Calculated properties

4H-silicon carbide, Cl-As pair (Cl_C–As_Si), 4H polytype, charge +1, spin 1/2, on the hexagonal site of C and the hexagonal site of Si, about Cs symmetry, nucleus: Si with 4 C at 1.88 to 1.90 Å, 2.65 Å from the atom with the most spin, mean of 2 alike
functional: r2SCAN on HSE06 geometries
remark: the isotropic part lacks core polarization
²⁹Si isotropic hf coupling (A_xx + A_yy + A_zz)/3: -23.3 MHz
²⁹Si dipolar hyperfine coupling T (A∥ = a_iso + 2T): -1.06 MHz

c-silicon, interstitial Cu, charge 0, spin 1/2, about Td symmetry, nucleus: Si with 4 Si at 2.36 Å, 7.09 Å from the atom with the most spin, mean of 12 alike
functional: PBEsol on HSE06 geometries
remark: probably depends on the cell's size; the isotropic part lacks core polarization
²⁹Si isotropic hf coupling (A_xx + A_yy + A_zz)/3: -2.05 MHz
²⁹Si dipolar hyperfine coupling T (A∥ = a_iso + 2T): -0.20 MHz